{"compound": "MoReS₄", "space_group": "P6̄m2, no. 187", "method": "r2SCAN+rVV10", "density of states within about 0.2 eV of the Fermi level [states/eV per atom]": 0.551}
{"compound": "CoPd₃", "space_group": "P4/mmm, no. 123", "system": "at 8 GPa", "method": "DFT-LDA", "density of states within about 0.2 eV of the Fermi level [states/eV per atom]": 0.992, "mean Fermi velocity [10⁵ m/s]": 3.699, "spin polarisation near the Fermi level [%]": -43.21, "largest spin moment on one atom [μB]": 1.945, "experimental value": "CoPd3 (phase not stated) at ambient pressure: ordered moment 1.92 μB (for Co, neutron diffraction)"}